Computed values

When Ba3SiSe [P3m1] is calculated with GGA-PBE, the lowest Γ-point phonon frequency excluding acoustic modes (imaginary reported as negative) is 24.20 cm⁻¹. We ran PBEsol+D3 on trigonal Te (+1.6% uniaxial strain along [11-20], other dimensions held) and found that its lowest Γ-point phonon frequency excluding acoustic modes (imaginary reported as negative) is 66.61 cm⁻¹. When MoNb [#65] (+0.75% shear strain between [010] and [100]) is calculated with LDA, the lowest Γ-point phonon frequency excluding acoustic modes (imaginary reported as negative) is 196.9 cm⁻¹. When SnSiGe2O8 [P2/m] (+3.38% shear strain between [001] and [010]) is calculated with GGA-PBE, the lowest Γ-point phonon frequency excluding acoustic modes (imaginary reported as negative) is 139.6 cm⁻¹. When Hf$_{3}$S$_{5}$Se [#156] is calculated with PET-OMat-S+D3(BJ) (machine-learned potential), the lowest Γ-point phonon frequency excluding acoustic modes (imaginary reported as negative) is 22.97 cm⁻¹. We ran GGA-PBEsol on TaLiO$_{3}$ [#63] and found that its lowest Γ-point phonon frequency excluding acoustic modes (imaginary reported as negative) is 66.18 cm⁻¹ and its ⟨ε$_{∞}$⟩ is 3.263. In the lab, TaLiO3 (R3c) shows an electronic permittivity of 4.527 (single crystal, along c, 300 K, polarized infrared reflectivity). We ran MACE-MPA-0 (machine-learned potential) on In$_{6}$LaLi [#123] (+1% uniaxial strain along [110]) and found that its lowest Γ-point phonon frequency excluding acoustic modes (imaginary reported as negative) is 46.37 cm⁻¹. When In4TeSe2S [P3m1] is calculated with r2SCAN+rVV10, the lowest Γ-point phonon frequency excluding acoustic modes (imaginary reported as negative) is 17.88 cm⁻¹. When Hf$_{3}$N$_{4}$ [#220] is calculated with GGA-PBEsol, the lowest Γ-point phonon frequency excluding acoustic modes (imaginary reported as negative) is 57.35 cm⁻¹, the ⟨ε$_{∞}$⟩ is 6.532, the isotropically averaged refractive index n(λ → ∞) is 2.556 and the n$_{e}$ − n$_{o}$ is 0.000. We ran GGA-PBE on NiAs-type BiNi and found that its lowest Γ-point phonon frequency excluding acoustic modes (imaginary reported as negative) is 89.32 cm⁻¹. When Sn$_{2}$CdCuO$_{6}$ [#146] is calculated with MACE-MPA-0 (machine-learned potential), the lowest Γ-point phonon frequency excluding acoustic modes (imaginary reported as negative) is 100.9 cm⁻¹. When CrTa$_{2}$C$_{3}$ [#71] is calculated with SevenNet-0 (machine-learned potential), the lowest Γ-point phonon frequency excluding acoustic modes (imaginary reported as negative) is 82.51 cm⁻¹. When Cu$_{2}$Li [#164] is calculated with PET-OMAD-S (machine-learned potential), the lowest Γ-point phonon frequency excluding acoustic modes (imaginary reported as negative) is 85.95 cm⁻¹. When Be$_{3}$CdSeTe$_{3}$ [#25] is calculated with MACE-MPA-0 (machine-learned potential), the lowest Γ-point phonon frequency excluding acoustic modes (imaginary reported as negative) is 54.96 cm⁻¹. When Al$_{2}$PAs [#115] (+1.8% shear strain between [100] and [001]) is calculated with GFN1-xTB (tight binding), the lowest Γ-point phonon frequency excluding acoustic modes (imaginary reported as negative) is 86.13 cm⁻¹. We ran SevenNet-l3i5 (machine-learned potential) on wurtzite CdSe [#186] and found that its lowest Γ-point phonon frequency excluding acoustic modes (imaginary reported as negative) is 33.79 cm⁻¹. We ran PET-OMAD-S (machine-learned potential) on Ge3Si [C2/m] (+1.6% biaxial strain in the (100) plane, other dimensions held) and found that its lowest Γ-point phonon frequency excluding acoustic modes (imaginary reported as negative) is 85.11 cm⁻¹. We ran SevenNet-0+D3(BJ) (machine-learned potential) on MoWSe$_{2}$Te$_{2}$ [#187] and found that its lowest Γ-point phonon frequency excluding acoustic modes (imaginary reported as negative) is 17.55 cm⁻¹. When Ti$_{2}$ZrHfN$_{4}$ [#47] (+1.6% biaxial strain in the (010) plane, other dimensions held) is calculated with MACE-MPA-0 (machine-learned potential), the lowest Γ-point phonon frequency excluding acoustic modes (imaginary reported as negative) is 41.72 cm⁻¹. When L10 PdPt is calculated with MACE-MPA-0 (machine-learned potential), the lowest Γ-point phonon frequency excluding acoustic modes (imaginary reported as negative) is 126.8 cm⁻¹. We ran GGA-PBEsol on In$_{2}$Cu$_{2}$SeS$_{3}$ [#5] and found that its lowest Γ-point phonon frequency excluding acoustic modes (imaginary reported as negative) is 66.50 cm⁻¹. We ran MACE-MPA-0 (machine-learned potential) on Bi$_{2}$Co$_{3}$Cr$_{3}$ [#187] and found that its lowest Γ-point phonon frequency excluding acoustic modes (imaginary reported as negative) is 73.79 cm⁻¹. We ran MACE-MPA-0 (machine-learned potential) on Al$_{2}$CoTi [#225] and found that its lowest Γ-point phonon frequency excluding acoustic modes (imaginary reported as negative) is 89.01 cm⁻¹. When RuTiO$_{4}$ [#14] is calculated with MACE-MPA-0 (machine-learned potential), the lowest Γ-point phonon frequency excluding acoustic modes (imaginary reported as negative) is -109.2 cm⁻¹. When Mg$_{2}$AsH [#123] is calculated with GGA-PBEsol, the lowest Γ-point phonon frequency excluding acoustic modes (imaginary reported as negative) is 108.2 cm⁻¹. When MoNbO$_{5}$ [#107] is calculated with CHGNet 0.3.0 (machine-learned potential), the lowest Γ-point phonon frequency excluding acoustic modes (imaginary reported as negative) is -145.1 cm⁻¹. We ran GGA-PBEsol on a 2D sheet of SnGeSe$_{4}$ (-1.2% biaxial strain in its plane) and found that its lowest Γ-point phonon frequency excluding acoustic modes (imaginary reported as negative) is 66.16 cm⁻¹. When SnSiGe [Cm] (+0.8% biaxial strain in the (100) plane) is calculated with SevenNet-l3i5 (machine-learned potential), the lowest Γ-point phonon frequency excluding acoustic modes (imaginary reported as negative) is 63.93 cm⁻¹. We ran EAM (force field) on Al$_{4}$Ni$_{2}$PtCo [#139] and found that its lowest Γ-point phonon frequency excluding acoustic modes (imaginary reported as negative) is -88.52 cm⁻¹. We ran GGA-PBEsol on MgSiAs$_{2}$ [#33] and found that its lowest Γ-point phonon frequency excluding acoustic modes (imaginary reported as negative) is 56.13 cm⁻¹, its ⟨ε$_{∞}$⟩ is 10.18 and its isotropically averaged refractive index n(λ → ∞) is 3.190. When osbornite (TiN) (+2.25% biaxial strain in the (001) plane, other dimensions held) is calculated with GFN1-xTB (tight binding), the lowest Γ-point phonon frequency excluding acoustic modes (imaginary reported as negative) is 235.4 cm⁻¹. When SiGe [#166] (-1% biaxial strain in the (11-20) plane) is calculated with LDA, the lowest Γ-point phonon frequency excluding acoustic modes (imaginary reported as negative) is 75.79 cm⁻¹.